Calculations on orthorhombic F5GaMg (C2221) with r²SCAN+rVV10 yield a ρ_calc of 4.15 g/cm3, a ΔE vs. competing phases of 15 meV per atom and an E_coh per atom of 4.65 eV atom⁻¹.
With r²SCAN+DMFT at 600 K, we obtain for double perovskite Ba2NiO6W a relative contribution of one type of magnetic ion to the states at the poorer band edge (DMFT) of 0.00 %.
With hybrid DFT (HSE06), we obtain for CaFe2O4-type BaLa2O4 a calculated band-gap energy of 4.57 eV.
Calculations on hexagonal AuInZr (P-62c) with DFT (r2SCAN) yield a V/N of 20.4 A^3/atom.
With DFT-PBEsol, we obtain for a (001)-oriented tetragonal InRu3V2 surface (P4/mmm) a surface energy per unit area of 1.72 J m⁻².
Calculations on a (110)-oriented tetragonal Ag4Au4Pd surface (I4/mmm) with DFT (r2SCAN) yield a surface energy per unit area of 1.10 J m⁻².
Calculations on pyrochlore Lu2O7V2 (u: 2.7, bands: r2scan, kelvin: 600) with r²SCAN+DMFT on the frontier bands at 600 K with U = 2.7 eV, paramagnetic yield a single-axis long-lived local moment of the paramagnetic phase with the frontier bands treated in DMFT of 1 μ_B.
With DFT (r2SCAN), we obtain for Ba4Nd2Cu6O13 (Fmmm) a V/N of 14.4 A^3/atom.
With HSEsol, we obtain for Sr2PtB10 (Pbam) a V/N of 10.8 A^3/atom.
Calculations on the (001) surface of MnCo4Ge6 (I-42m) with DFT (r2SCAN) yield a surface energy per unit area of 1.53 J m⁻².
Calculations on K3Au3As2 (R-3m) with r²SCAN+rVV10 yield a V/N of 26.7 A^3/atom.
Calculations on tetragonal Ca2O7SrTi2 (I4/mmm) with DFT (r2SCAN) yield a formation enthalpy of -3.39 eV atom⁻¹.